First-principles data

When N2H4* → 2 NH2* on Cl-precovered Mo(110) (8.9 Cl/nm²) (slab cell with a surface area of 1.12 nm²) is calculated with RPBE//rev-vdW-DF2 (remark: not checked against measurements; the layer rearranges into a higher form than its reference, and a lower one may exist), the reaction energy for separately adsorbed reactants and products is -1.66 eV.

When the bond scission of adsorbed NH2NH that gives NH2N* and H* on ruthenium (0001) is calculated with rev-vdW-DF2 (remark: not checked against measurements), the reaction energy for separately adsorbed reactants and products is -0.19 eV.